{"formula": "GaAl5N3P3", "sg": "P1", "xc": "DFT (LDA)", "V/N [Å³ per atom]": 14.5}
{"formula": "Mg4ZnO5", "sg": "Immm", "xc": "DFT (LDA)", "V/N [Å³ per atom]": 9.1}